DFT results

* VPt3 (space group Pm-3m), (111) surface, 9.1 Å film: r2SCAN meta-GGA (remark: doubtful) work function 5.11 eV
* CoIrSi2 (space group P2_1), (001) facet, 13.7 Å thick layer: DFT (PBE) work function 4.62 eV
* tantalum nitride, slab model of the (10-10) surface, approximately 8 Å thick: DFT (PBEsol) work function 4.38 eV
* Sn2Ti2S4Te3Se, atomically thin sheet: DFT (PBE) (remark: doubtful) work function 5.43 eV
* GaNb4Se8 (space group F-43m), (001) surface, 15.5 Å film: DFT-LDA work function 4.97 eV
* iron platinum, slab model of the (110) surface, approximately 11 Å thick, {100} in cubic notation: DFT (PBEsol) work function 5.03 eV
* Mo3W (space group Cmmm), (010) facet, 4.4 Å thick layer: DFT-LDA work function 4.74 eV
* 1H-CaAlSi (space group P-6m2), (11-20) surface, 8.4 Å film: r2SCAN meta-GGA work function 4.21 eV